Simulation summary

4H-silicon carbide, vacancy–F defect pair (VC–FC), 4H polytype, charge +2, spin 1/2, on the quasi-cubic site of C and the quasi-cubic site of C, about C1 symmetry, nucleus: C with 4 Si at 1.86 to 1.90 Å, 4.85 Å from the atom with the most spin; DFT-HSE06; A(¹³C) principal value (smallest in magnitude): 21.2 MHz; intermediate-magnitude principal value of the ¹³C hyperfine tensor: 21.4 MHz; principal ¹³C hyperfine coupling constant of largest magnitude: 35.9 MHz; core contribution to A_iso(¹³C): -4.64 MHz
C (Fd-3m), Al on C's site, charge 0, spin 1/2, about C3v symmetry, nucleus: C with 4 C at 1.53 to 1.55 Å, 2.34 Å from the atom with the most spin, mean of 3 alike; DFT-HSE06; A(¹³C) principal value (smallest in magnitude): 13.1 MHz; intermediate-magnitude principal value of the ¹³C hyperfine tensor: 13.3 MHz; principal ¹³C hyperfine coupling constant of largest magnitude: 31.9 MHz; core contribution to A_iso(¹³C): -6.42 MHz
β-silicon nitride (P6₃/m), substitutional C on the Si site (CSi), charge +1, spin 1/2, about Cs symmetry, nucleus: C with 3 N at 1.37 to 1.40 Å, part of the defect, 2.51 Å from the atom with the most spin; DFT-HSE06; A(¹³C) principal value (smallest in magnitude): -0.36 MHz; intermediate-magnitude principal value of the ¹³C hyperfine tensor: -0.70 MHz; principal ¹³C hyperfine coupling constant of largest magnitude: 1.98 MHz; core contribution to A_iso(¹³C): -0.07 MHz
alpha-quartz silica, substitutional C on the Si site (CSi), charge -1, spin 1/2, about C1 symmetry, nucleus: C with 3 O at 1.33 to 1.36 Å, part of the defect and with the most spin; DFT-HSE06 (remark: this charge is never the stable one); A(¹³C) principal value (smallest in magnitude): 352 MHz; intermediate-magnitude principal value of the ¹³C hyperfine tensor: 353 MHz; principal ¹³C hyperfine coupling constant of largest magnitude: 569 MHz; core contribution to A_iso(¹³C): -75.5 MHz